First-principles data

Compound & Space group & Method & Magnetic moment per atom [Bohr magnetons per atom] & lab value \\
\hline
Cs$_2$KPuBr$_5$ & Cmc2$_1$ & r2SCAN+U & 0.67 & - \\
Ti2Cr3Co & R-3m & DFT (r2SCAN) & 0.31 & - \\
Sr2Mn2O5 & P4/mmm & r2SCAN+U & 0.00 & - \\
RbTl$_3$Pu$_2$Se$_6$ & C2/m & r2SCAN+rVV10 & 0.00 & - \\
ScFe$_2$GeC & Cmcm & DFT (r2SCAN) & 0.00 & - \\
Mg$_{30}$ZnCoO$_{32}$ & P4/mmm & r2SCAN+U & 0.05 & - \\
Sc$_8$PdCu$_2$ & C2/m & DFT (r2SCAN) & 0.00 & - \\
Tl$_2$Cu$_2$NiF$_6$ & C2/m & r2SCAN+U & 0.00 & - \\
Ba$_2$Fe$_3$F$_{10}$ & P2$_1$/c & r2SCAN+U & 0.00 & - \\
Th6Mn23-type Zr6Fe23 & Fm-3m & DFT (r2SCAN) & 1.74 & - \\
Na$_4$OsN$_3$ & Cc & DFT (r2SCAN) & 0.00 & - \\
NaCaMgFeSi$_4$O$_{12}$ & C2 & r2SCAN+U & 0.00 & - \\
PdNpBr$_6$ & C2/m & r2SCAN+rVV10 & 0.00 & - \\
Ca2RhC2 & P-3m1 & DFT (r2SCAN) & 0.00 & - \\
cubic PbMn$_7$O$_{12}$ & - & r2SCAN+U & 1.35 & - \\
MgTiCu$_2$ & P4/mmm & DFT (r2SCAN) & 0.00 & - \\
Sc$_2$S & P4/nmm & DFT (r2SCAN) & 0.12 & - \\
KUPuCl$_6$ & P-31c & r2SCAN+U & 1.00 & - \\
Mn2FeCr3O8 & R-3m & r2SCAN+U & 0.00 & MnFe0.5Cr1.5O4 (alloy, spinel, Fd-3m): saturation moment per atom 0.111 μB \\
Sr$_2$CoRhO$_5$ & Cmc2$_1$ & r2SCAN+U & 0.00 & - \\
Ba$_4$RhIn & C2/c & DFT (r2SCAN) & 0.02 & - \\
VMnAl & P3m1 & DFT (r2SCAN) & 0.00 & - \\
K$_3$PaBr$_6$ & P2$_1$/c & r2SCAN+rVV10 & 0.20 & - \\
LuMnSi & Pnma & DFT (r2SCAN) & 0.00 & - \\